| Crystal | System | Method | M_tot (q = 0) [Bohr magnetons] | M_tot (q = -2) [Bohr magnetons] |
|---|---|---|---|---|
| ferroelectric orthorhombic HfO2 | scandium at the hafnium position adjacent to scandium at the hafnium position | DFT-HSE06 | 0 | 0 |